According to LAK on r²SCAN geometries, an In atom (neighbours O at 2.14, 2.14, 2.17, 2.22, 2.24 and 2.32 Å; nearest metal Zn at 3.09 Å; 4.32 Å from the defect) at an O vacancy holding one H (charge 0; as H on metal; the missing O was bonded to 3 In; nearest metals In at 2.3 Å, In at 2.3 Å, In at 3.0 Å, Zn at 3.2 Å and Ga at 3.2 Å) in amorphous InGaZnO4 of low density (4.75 g/cm³) (remark: not checked against measurements; a learned potential made the glass; the isotropic part lacks core polarization; this form is never the stable one in HSE06) has a Fermi contact term for ¹¹⁵In of 35.1 MHz, a ¹¹⁵In hyperfine coupling tensor principal component (smallest in magnitude) of 34.0 MHz, an A_mid(¹¹⁵In) (hyperfine principal value of intermediate magnitude) of 34.6 MHz and a principal value of A(¹¹⁵In) with the largest magnitude of 36.7 MHz.

At the HSE06 on r²SCAN geometries level, an In atom (neighbours O at 2.09, 2.11, 2.13, 2.21 and 2.32 Å; nearest metal In at 2.99 Å; 1.93 Å from the defect) at an O vacancy with one H 3.3 Å away (charge 0; as H on metal; the missing O was bonded to 2 In, 1 Ga and 1 Zn; the metals nearest to the vacant site are In at 1.9 Å, In at 2.0 Å, In at 2.6 Å, In at 2.8 Å and Ga at 3.4 Å) in amorphous oxide with a metal composition of In:Ga:Zn = 2:3:1 (remark: not checked against measurements; a learned potential made the glass; this method's Ga and In couplings were 30 to 70% too small in two measured radicals; the isotropic part lacks core polarization; this form is never the stable one in HSE06) shows a Fermi contact term for ¹¹⁵In of 830 MHz, a ¹¹⁵In hyperfine coupling tensor principal component (smallest in magnitude) of 782 MHz, an A_mid(¹¹⁵In) (hyperfine principal value of intermediate magnitude) of 784 MHz and a principal value of A(¹¹⁵In) with the largest magnitude of 924 MHz.